Computed values

Na2ZnSnO4 (space group I-4) was studied in r2SCAN+rVV10, where its modulus of rigidity equals 15 GPa and its E-modulus equals 40 GPa.
Within DFT-r2SCAN, NaSrVSiO₆ (space group F-43m, no. 216) is found to have a modulus of rigidity of 139 GPa and an E-modulus of 343 GPa.
Na₂Pb₃Cl₈ (space group C2/m, no. 12) was studied in r2SCAN+rVV10, where its modulus of rigidity equals 6 GPa and its E-modulus equals 17 GPa.
Within DFT-r2SCAN, WMn₃B₄ (space group P2₁/m, no. 11) is found to have a modulus of rigidity of 184 GPa and an E-modulus of 443 GPa.
beryllium titanate (BeTiO₃) (space group R-3c, no. 167) was studied in r2SCAN+rVV10, where its modulus of rigidity equals 131 GPa and its E-modulus equals 333 GPa.
Within DFT-r2SCAN, Co₂Be₁₁ (space group I-43m, no. 217) is found to have a modulus of rigidity of 111 GPa and an E-modulus of 263 GPa.
In the lab, Mo2N (fcc, Fm-3m) shows a Young's modulus of 401 GPa (film, nanoindentation). Within DFT-r2SCAN, β-dimolybdenum nitride is found to have a modulus of rigidity of 94 GPa and an E-modulus of 257 GPa.
KBaCu (space group P-3m1) was studied in DFT-r2SCAN, where its modulus of rigidity equals 4 GPa and its E-modulus equals 9 GPa.
CsCl-type HfOs was studied in DFT-r2SCAN, where its modulus of rigidity equals 131 GPa and its E-modulus equals 332 GPa.
K₂MgTiSi₂ (space group P-4m2, no. 115) was studied in DFT-r2SCAN, where its modulus of rigidity equals 19 GPa and its E-modulus equals 47 GPa.
Within r2SCAN+rVV10, Ta2W3Ge2Si8 (space group C2) is found to have a modulus of rigidity of 143 GPa and an E-modulus of 350 GPa.
Zr₂P₄O₁₃S (space group C2, no. 5) was studied in r2SCAN+rVV10, where its modulus of rigidity equals 46 GPa and its E-modulus equals 114 GPa.